Simulation summary

HO2⁻ oxidation of the Si–H bond in SiH(NH2)2-H in water (cluster model of H-rich nitride or polysilazane) (stepwise oxidation mechanism, 3 additional explicit waters, etchant concentration 1 mol/L) was studied in ωB97M-V/SMD//B3LYP-D4 (remark: this method missed its lab check; probably too high, as this functional overestimates saddles with a long O-O bond), where its Gibbs energy of the fourth transition state relative to the separated reactants (H-O forms, Si-H breaks, O-O breaks and H transfer, 25 °C) equals 55.3 kJ/mol.
Si–N bond cleavage by F⁻ in the silicon nitride cluster model SiF3-N(SiH3)2 in aqueous solution (extra explicit waters: 6, etchant: 1 M, mechanism: associative) was studied in ωB97M-V/SMD//B3LYP-D4 (remark: this method missed its lab check), where its TS4 Gibbs energy ΔG referenced to the separate reactants at 25 °C (Si–N bond rupture) equals -38.7 kJ/mol and its ΔG of the product complex vs. separated reactants (25 °C) equals -62.7 kJ/mol.
Si-O bond breaking by acid hydrolysis (H3O⁺, aqueous) in the Si(OH)2F-OSi(OH)3 cluster model of SiO2 (microsolvated with 1 extra H2O, 1 mol·L⁻¹ etchant, associative (via adduct)) was studied in r²SCAN-D4/SMD//B3LYP-D4 (remark: this method missed its lab check; no saddle was found, so a constrained structure stands in for it; in ωB97M-V/SMD it lies below a neighboring minimum, so is no barrier from that side; with so few waters the separated reactants lie too high, so the etchant seems too reactive), where its TS4 Gibbs energy ΔG referenced to the separate reactants at 25 °C (Si–O bond rupture) equals 87.6 kJ/mol.
HO2⁻ oxidation of the Si–H bond in SiH2(NH2)-H in water (cluster model of H-rich nitride or polysilazane) (stepwise oxidation mechanism, 3 additional explicit waters, etchant concentration 1 mol/L) was studied in PBE0-D3(BJ)/SMD//B3LYP-D4 (remark: this method missed its lab check), where its Gibbs energy of the fourth transition state relative to the separated reactants (H-O forms, Si-H breaks and O-O breaks, 25 °C) equals 40.8 kJ/mol and its ΔG of the product complex vs. separated reactants (25 °C) equals -438.1 kJ/mol.
Within r²SCAN-D4/SMD//B3LYP-D4, Si–Si bond scission by HF2⁻ in water for the silicon model cluster Si(SiH3)(OH)2–SiH3 (extra explicit waters: 4, etchant: 1 M, mechanism: associative) (remark: this method missed its lab check; in ωB97M-V/SMD it lies below a neighboring minimum, so is no barrier from that side) is found to have a ΔG(isolated reactants → TS4 with 3 H transfers) at 25 °C of 15.8 kJ/mol.
aqueous Si-N scission with the HF/H3O⁺ pair as the etchant (Si(NH2)3-N(CH3)SiH3 cluster for SiCN) (extra explicit H2O: 3, etchant: 1 mol/L, preassociated, mechanism: associative) was studied in r²SCAN-D4/SMD//B3LYP-D4 (remark: this method missed its lab check), where its free energy of the fourth transition state (forming the Si–F bond) with respect to the isolated reactants at 25 °C equals -80.3 kJ/mol, its free energy of the adduct INT4 relative to the isolated reactants at 25 °C equals -153.7 kJ/mol, its free energy of the sixth TS referenced to infinitely separated reactants (H transfer) at 25 °C equals -127.7 kJ/mol, its Gibbs free energy of intermediate 6 (adduct) relative to the separated reactants at 25 °C equals -129.9 kJ/mol and its TS7 Gibbs energy relative to the reactant asymptote, Si-N bond rupture, 25 °C equals -110.9 kJ/mol.
Within ωB97M-V/SMD//B3LYP-D4, the aqueous reaction SiF3-NHSi(NH2)3 + HF + H3O⁺ (Si–N cleavage, silicon nitride cluster model) (extra explicit H2O: 3, etchant: 1 mol/L, preassociated, mechanism: associative) (remark: this method missed its lab check; in ωB97M-V/SMD it lies below a neighboring minimum, so is no barrier from that side) is found to have a Gibbs free energy of the fourth transition state (H transfer) relative to the separated reactants at 25 °C of -91.7 kJ/mol.
H3PO4-induced splitting of WO2(OH)-OWO2OH (WO3 model cluster) at its W–O bond under aqueous conditions (microsolvated by 4 extra waters, 1 mol/L etchant, metal binds the entering ligand first) was studied in PBE0-D3(BJ)/SMD//B3LYP-D4 (remark: this method missed its lab check; includes the metal's uptake of water; the metal may hold too few waters; forms with a further bridge, which can be much lower, were left out), where its TS4 Gibbs energy ΔG referenced to the separate reactants at 25 °C (W–O bond rupture) equals 4.4 kJ/mol and its ΔG of the product complex vs. separated reactants (25 °C) equals -16.7 kJ/mol.